Simulation summary

- o-SiP2 (space group Pnma), two-dimensional structure, 3-layer stack: HSE06+D3(BJ) E_vac − E_CBM 4.0 eV
- MgCN2 (space group P63/mmc), (11-20) surface, 8.1 Å film: GGA-PBEsol E_vac − E_CBM 2.1 eV
- monoclinic InSe2 (space group C2/m), two-dimensional structure, 3-layer stack: HLE16 E_vac − E_CBM 6.3 eV
- monoclinic ordered SnS1.5Te0.5 (space group C2/m), two-dimensional structure, 2-layer stack: mTASK E_vac − E_CBM 4.8 eV
- BiSbTe2Se, two-dimensional structure: r2SCAN+D3(BJ) E_vac − E_CBM 4.6 eV
- orthorhombic ordered In0.2Ga0.2Al0.6Sb (space group Imm2), (010) surface plane, 4.4-Å-thick slab: HSEsol E_vac − E_CBM 3.7 eV
- tetragonal Al2SiS (space group I-42d), (110) surface plane, 3.9-Å-thick slab: r²SCAN E_vac − E_CBM 3.7 eV
- KGeVCl6 (space group P312), (11-20) surface, 9.8 Å film: r2SCAN+rVV10 E_vac − E_CBM 5.7 eV
- tetragonal TiSiO4 (space group P-421m), (100) surface plane, 10.9-Å-thick slab: r2SCAN+D3(BJ)-ATM E_vac − E_CBM 5.7 eV
- Sr2AsI, (11-20)-oriented slab, thickness ≈ 9 Å, indices referred to the ordered cell, Sb substituted for the outermost As: r²SCAN E_vac − E_CBM 2.5 eV
- Fr4HfTe4 (space group I-42m), (110) surface, 16.4 Å film: r²SCAN E_vac − E_CBM 1.6 eV
- rhombohedral BiKSTe (space group R3m), (11-20) surface plane, 4.3-Å-thick slab: HSE E_vac − E_CBM 2.3 eV